Computed values

We ran DFT-PBEsol on the band of the O-H stretch of hydrogen-bonded OH bonded to Si (one mode per cell) at the reacting site after the step O-H* + SiMe3Cl → O-SiMe2Cl* + CH4 on amorphous SiO2 with 4.1 OH per nm² (1.5 nm² cell) (remark: not checked against measurements; one small patch, and a learned potential made the glass; the product may have lower forms; rough, from few k-points) and found that its in-plane IR intensity per cell (x + y) is 1600 km/mol.
When the band of the umbrella of CH3 bonded to C (2 modes per cell) at the reacting site after the step O-H* + AlEt3 → O-AlEt2* + C2H6 on hydroxylated (-111) surface of monoclinic HfO2 with 2.3 terminal OH/nm² and 2.3 bridging OH/nm² (lateral cell size 1.3 nm²) is calculated with rev-vdW-DF2 (remark: not checked against measurements; the product may have lower forms), the integrated IR absorption intensity per cell, polarised along the surface normal is 0.0 km/mol.
We ran DFT-PBEsol on the band of the rock of CH3 bonded to N (the 2nd highest in wavenumber of 3 such; one mode per cell) at the reacting site after the step SiMe3(NMe2) → SiMe3* + NMe2* on bare Cu(111) surface (lateral cell size 0.9 nm²) (remark: not checked against measurements; the product may have lower forms) and found that its integrated IR absorption intensity per cell, polarised along the surface normal is 0.0 km/mol.
We ran DFT-PBEsol on the band of the antisymmetric Hf-Cl stretch of Cl bonded to Hf (one mode per cell) at the reacting site after the step HfCl4 → HfCl3* + Cl* on clean monoclinic WO3(001) surface (lateral cell size 1.1 nm²) (remark: not checked against measurements; the product may have lower forms) and found that its integrated IR absorption intensity per cell, polarised along the surface normal is 5.5 km/mol.
When the band of the bend of CH bonded to two C and two Mo (mixed with the C-C stretch of CH bonded to two C and two Mo; C-C stretch of CH bonded to two C and Mo; the 5th highest in wavenumber of 7 such; one mode per cell) at the reacting site before the step C5H5* → C5H4* + H* (earlier: Cp is adsorbed alone) on bare Mo(110) surface (lateral cell size 1.1 nm²) is calculated with r²SCAN+rVV10 (remark: not checked against measurements), the integrated IR absorption intensity per cell, polarised along the surface normal is 3.8 km/mol.
We ran rev-vdW-DF2 on the band of the bend of CH bonded to three C (mixed with the umbrella of CH3 bonded to Si; 7 modes per cell) at the reacting site after the step C-H* + SiMe3(NMe2) → C-SiMe3* + HNMe2 on diamond(111) with each topmost C atom bonded to one H atom (lateral cell size 0.9 nm²) (remark: not checked against measurements; the product may have lower forms) and found that its integrated IR absorption intensity per cell, polarised along the surface normal is 10 km/mol.
We ran DFT-PBEsol on the band of the O-H stretch of weakly hydrogen-bonded OH bonded to three La (the lower in wavenumber of 2 such; one mode per cell) at the reacting site before the step O-HfCl3* + H2O → O-HfCl2(OH)* + HCl (earlier: HfCl4 binds at O-H and loses Cl as HCl) on hydroxylated hexagonal La2O3(0001), with 10.0 OH per nm² (1.2 nm² cell) (remark: not checked against measurements; one of several forms of this termination; rough, from few k-points) and found that its in-plane IR intensity per cell (x + y) is 300 km/mol.
We ran DFT-PBEsol on the band of the Si-N stretch of NH2 bonded to Si (mixed with the motion of the slab's own bonds; 5 modes per cell) at the reacting site before the step Ru(dmbd)(CO)3 → Ru(dmbd)(CO)2* + CO (dmbd = 2,3-dimethylbutadiene) on β-Si3N4(0001) with 6.0 NH2 and 6.0 NH per nm² (1.5 nm² cell) (remark: not checked against measurements) and found that its integrated IR absorption intensity per cell, polarised along the surface normal is 86 km/mol.
When the band of the Ga-O stretch of OH bonded to two Ga (mixed with the In-O stretch of OH bonded to Ga and In; the lower in wavenumber of 2 such; one mode per cell) at the reacting site after the step O-GaMe2* + H2O → O-GaMe(OH)* + CH4 (earlier: GaMe3 binds at O-H and loses Me as CH4) on amorphous InGaZnO4 surface with 6.9 OH groups per nm² (lateral cell size 1.2 nm²) is calculated with DFT-PBEsol (remark: not checked against measurements; one small patch, and a learned potential made the glass; the product may have lower forms; less sure, as it couples to atoms that were held), the integrated IR absorption intensity per cell, polarised along the surface normal is 0.1 km/mol.
When the band of the C-H stretch of CH3 bonded to two Rh (the higher in wavenumber of 2 such; one mode per cell) at the reacting site before the step Me* + H* → CH4 (earlier: CH4 dissociates at a bond to H) on bare Rh(111) surface (lateral cell size 1.0 nm²) is calculated with r²SCAN+rVV10 (remark: not checked against measurements), the integrated IR absorption intensity per cell, polarised along the surface normal is 1.2 km/mol.
When the band of the bend of OH bonded to two Al (one mode per cell) at the reacting site after the step O-MoCl4* + H2O → O-MoCl3(OH)* + HCl (earlier: MoCl5 binds at O-H and loses Cl as HCl) on OH-terminated α-Al2O3(0001) with 15.3 bridging OH nm⁻² (lateral cell size 1.4 nm²) is calculated with r²SCAN+rVV10 (remark: not checked against measurements; the product may have lower forms), the integrated IR absorption intensity per cell, polarised along the surface normal is 16 km/mol.
When the band of the umbrella of CH3 bonded to N (3 modes per cell) at the reacting site after the step O-H* + Hf(NEtMe)4 → O-Hf(NEtMe)3* + HNEtMe on Ge(100)-2×1 saturated with one OH and one H per dimer (OH groups aligned on one side of the row) (lateral cell size 1.3 nm²) is calculated with rev-vdW-DF2 (remark: not checked against measurements; the product may have lower forms), the integrated IR absorption intensity per cell, polarised along the surface normal is 0.3 km/mol.
We ran DFT-PBEsol on the band of the wag of BH2 bonded to two Si (one mode per cell) at the reacting site after the step BH3(g) → BH2* + H* (at neighbouring atoms of two dimers in one row (bare Si and bare Si)) on otherwise H-passivated Si(001)-(2×1) surface (lateral cell size 2.4 nm²) (remark: not checked against measurements; the product may have lower forms; rough, from few k-points) and found that its in-plane IR intensity per cell (x + y) is 51 km/mol.
We ran rev-vdW-DF2 on the band of the antisymmetric deformation of CH3 bonded to Si (6 modes per cell) at the reacting site after the step O-H* + SiMe3(NMe2) → O-SiMe3* + HNMe2 on Si0.5Ge0.5(100), with OH on each dimer's Si and H on its Ge, on alternate sides of the row (1.2 nm² cell) (remark: not checked against measurements; one random arrangement of the alloy; the product may have lower forms) and found that its integrated IR absorption intensity per cell, polarised along the surface normal is 11 km/mol.
When the band of the C-C stretch of CH bonded to two C (mixed with the bend of CH bonded to two C and Co; the 4th highest in wavenumber of 4 such; one mode per cell) at the reacting site after the step aniline → NHPh* + H* (aniline dissociates at a bond to H) on bare Co(0001) surface (lateral cell size 0.8 nm²) is calculated with DFT-PBEsol (remark: not checked against measurements; the product may have lower forms), the integrated IR absorption intensity per cell, polarised along the surface normal is 1.4 km/mol.
We ran rev-vdW-DF2 on the band of the symmetric N-H stretch of weakly hydrogen-bonded NH2 bonded to Al (2 modes per cell) at the reacting site before the step N-H* + N-Hf(NH2)3* → (N)2Hf(NH2)2* + NH3 (earlier: HfCl4 binds at N-H and loses Cl as HCl, then NH3 replaces the grafted group's Cl with NH2, releasing HCl (three times)) on NH2/H-terminated AlN(10-10) (one NH2 on each surface Al, one H on each surface N) (lateral cell size 0.9 nm²) (remark: not checked against measurements) and found that its integrated IR absorption intensity per cell, polarised along the surface normal is 14 km/mol.
When the band of the bend of CH bonded to two C and W (mixed with the bend of CH bonded to two C and three W; C-C stretch of CH bonded to two C and W; the higher in wavenumber of 2 such; one mode per cell) at the reacting site after the step RuCp2 → Ru(C5H5)* + C5H5* on bare W(110) (1.1 nm² cell) is calculated with rev-vdW-DF2 (remark: not checked against measurements; the product may have lower forms), the integrated IR absorption intensity per cell, polarised along the surface normal is 0.2 km/mol.
We ran rev-vdW-DF2 on the band of the skeletal bend at Sn bonded to six O (mixed with the Hf-O stretch of O bonded to Hf and three Sn; skeletal bend at Hf bonded to three Cl and three O; one mode per cell) at the reacting site after the step HfCl4 → HfCl3* + Cl* on bare SnO2(110) in the rutile structure (lateral cell size 1.3 nm²) (remark: not checked against measurements; the product may have lower forms; less sure, as it couples to atoms that were held) and found that its integrated IR absorption intensity per cell, polarised along the surface normal is 5.0 km/mol.
When the band of the skeletal bend at CH bonded to two C and Pt (mixed with the skeletal bend at C bonded to three C and Pt; the lower in wavenumber of 2 such; one mode per cell) at the reacting site after the step Pt(MeCp)Me3 → Pt(MeCp)Me2* + Me* on Ru(0001) with a (2×2) O adlayer at quarter-monolayer coverage in hcp hollows (lateral cell size 1.0 nm²) is calculated with r²SCAN+rVV10 (remark: not checked against measurements; the product may have lower forms), the integrated IR absorption intensity per cell, polarised along the surface normal is 4.2 km/mol.
When the band of the Ir-F stretch of F bonded to Ir (one mode per cell) at the reacting site before the step F* + SiF3* → SiF4 (earlier: SiF4 dissociates at its bond to F) on bare Ir(111) (1.0 nm² cell) is calculated with DFT-PBEsol (remark: not checked against measurements), the integrated IR absorption intensity per cell, polarised along the surface normal is 15 km/mol.